Simulation summary

gas-phase reaction ZnCl(NiPr2) → ZnCl + NiPr2 by a collision-limit estimate on PBE0-D3(BJ) (remark: not checked against measurements) → log10 of an upper bound on the high-pressure rate constant in s⁻¹ (200 °C) -12.2, log10 of an upper bound on the high-pressure rate constant in s⁻¹ (300 °C) -6.9, log10 of an upper bound on the high-pressure rate constant in s⁻¹ (400 °C) -3.1
gas-phase reaction TaCl(NH2)4 → Ta(NH2)4 + Cl by a collision-limit estimate on PBE0-D3(BJ) (remark: not checked against measurements) → log10 of an upper bound on the high-pressure rate constant in s⁻¹ (200 °C) -30.0, log10 of an upper bound on the high-pressure rate constant in s⁻¹ (300 °C) -21.8, log10 of an upper bound on the high-pressure rate constant in s⁻¹ (400 °C) -16.1
gas-phase reaction CoCp(C2Me2)(CO) → CoCp(C2Me2) + CO, C2Me2: 2-butyne by a collision-limit estimate on ωB97M(2)//PBE0-D3(BJ) (remark: not checked against measurements; far from the other functionals; a ground state's spin is unsure) → log10 of an upper bound on the high-pressure rate constant in s⁻¹ (200 °C) -9.0, log10 of an upper bound on the high-pressure rate constant in s⁻¹ (300 °C) -4.2, log10 of an upper bound on the high-pressure rate constant in s⁻¹ (400 °C) -0.8
gas-phase reaction [AlH2(OiPr)]2 → 2 AlH2(OiPr) by a collision-limit estimate on ωB97M-V//PBE0-D3(BJ) (remark: not checked against measurements) → log10 of an upper bound on the high-pressure rate constant in s⁻¹ (200 °C) -7.3, log10 of an upper bound on the high-pressure rate constant in s⁻¹ (300 °C) -2.4, log10 of an upper bound on the high-pressure rate constant in s⁻¹ (400 °C) 1.0
gas-phase reaction InH → In + H by a collision-limit estimate on ωB97M-V//PBE0-D3(BJ) (remark: not checked against measurements; spin-orbit coupling is treated only roughly) → log10 of an upper bound on the high-pressure rate constant in s⁻¹ (200 °C) -11.9, log10 of an upper bound on the high-pressure rate constant in s⁻¹ (300 °C) -7.2, log10 of an upper bound on the high-pressure rate constant in s⁻¹ (400 °C) -3.9
gas-phase reaction HfCl3(NHEt) → HfCl3 + NHEt by a collision-limit estimate on ωB97M(2)//PBE0-D3(BJ) (remark: not checked against measurements) → log10 of an upper bound on the high-pressure rate constant in s⁻¹ (200 °C) -28.7, log10 of an upper bound on the high-pressure rate constant in s⁻¹ (300 °C) -20.4, log10 of an upper bound on the high-pressure rate constant in s⁻¹ (400 °C) -14.6
gas-phase reaction AlMe2(NMe2) → AlMe2 + NMe2 by a collision-limit estimate on ωB97M-V//PBE0-D3(BJ) (remark: not checked against measurements) → log10 of an upper bound on the high-pressure rate constant in s⁻¹ (200 °C) -25.1, log10 of an upper bound on the high-pressure rate constant in s⁻¹ (300 °C) -17.3, log10 of an upper bound on the high-pressure rate constant in s⁻¹ (400 °C) -11.9
the gas-phase reaction Zn(allyl)2 → Zn(allyl) + allyl by a collision-limit estimate on r2SCAN-D4//PBE0-D3(BJ) (remark: not checked against measurements) → log10 of an upper bound on the high-pressure rate constant in s⁻¹ (200 °C) -2.9, log10 of an upper bound on the high-pressure rate constant in s⁻¹ (300 °C) 1.0, log10 of an upper bound on the high-pressure rate constant in s⁻¹ (400 °C) 3.8
the gas-phase reaction WO(OH)4 → WO(OH)3 + OH by a collision-limit estimate on r2SCAN-D4//PBE0-D3(BJ) (remark: not checked against measurements) → log10 of an upper bound on the high-pressure rate constant in s⁻¹ (200 °C) -26.2, log10 of an upper bound on the high-pressure rate constant in s⁻¹ (300 °C) -18.4, log10 of an upper bound on the high-pressure rate constant in s⁻¹ (400 °C) -13.0
the gas-phase reaction Mo(OMe)6 → Mo(OMe)5 + OMe by a collision-limit estimate on r2SCAN-D4//PBE0-D3(BJ) (remark: not checked against measurements) → log10 of an upper bound on the high-pressure rate constant in s⁻¹ (200 °C) -7.2, log10 of an upper bound on the high-pressure rate constant in s⁻¹ (300 °C) -2.4, log10 of an upper bound on the high-pressure rate constant in s⁻¹ (400 °C) 0.9
gas-phase reaction La(acnac)3 → La(acnac)2 + acnac, acnac: 4-methylamino-3-penten-2-onato by a collision-limit estimate on ωB97M-V//PBE0-D3(BJ) (remark: not checked against measurements; the functionals disagree widely) → log10 of an upper bound on the high-pressure rate constant in s⁻¹ (200 °C) -33.9, log10 of an upper bound on the high-pressure rate constant in s⁻¹ (300 °C) -24.3, log10 of an upper bound on the high-pressure rate constant in s⁻¹ (400 °C) -17.6
the gas-phase reaction ZnH(OSiMe3) → ZnH + OSiMe3 by a collision-limit estimate on r2SCAN-D4//PBE0-D3(BJ) (remark: not checked against measurements) → log10 of an upper bound on the high-pressure rate constant in s⁻¹ (200 °C) -29.6, log10 of an upper bound on the high-pressure rate constant in s⁻¹ (300 °C) -21.4, log10 of an upper bound on the high-pressure rate constant in s⁻¹ (400 °C) -15.5
the gas-phase reaction BH2(NEt2) → BH(NEt2) + H by a collision-limit estimate on r2SCAN-D4//PBE0-D3(BJ) (remark: not checked against measurements) → log10 of an upper bound on the high-pressure rate constant in s⁻¹ (200 °C) -29.4, log10 of an upper bound on the high-pressure rate constant in s⁻¹ (300 °C) -21.2, log10 of an upper bound on the high-pressure rate constant in s⁻¹ (400 °C) -15.5
gas-phase reaction HfH3 → HfH2 + H by a collision-limit estimate on r2SCAN-D4//PBE0-D3(BJ) (remark: not checked against measurements) → log10 of an upper bound on the high-pressure rate constant in s⁻¹ (200 °C) -18.8, log10 of an upper bound on the high-pressure rate constant in s⁻¹ (300 °C) -12.8, log10 of an upper bound on the high-pressure rate constant in s⁻¹ (400 °C) -8.5
the gas-phase reaction BMe2Ph → BMe2 + Ph by a collision-limit estimate on r2SCAN-D4//PBE0-D3(BJ) (remark: not checked against measurements) → log10 of an upper bound on the high-pressure rate constant in s⁻¹ (200 °C) -29.7, log10 of an upper bound on the high-pressure rate constant in s⁻¹ (300 °C) -21.1, log10 of an upper bound on the high-pressure rate constant in s⁻¹ (400 °C) -15.0
gas-phase reaction TiCl3(SH) → TiCl3 + SH by a collision-limit estimate on ωB97M-V//PBE0-D3(BJ) (remark: not checked against measurements; unsure, as CCSD(T) disagrees) → log10 of an upper bound on the high-pressure rate constant in s⁻¹ (200 °C) -10.0, log10 of an upper bound on the high-pressure rate constant in s⁻¹ (300 °C) -5.3, log10 of an upper bound on the high-pressure rate constant in s⁻¹ (400 °C) -2.0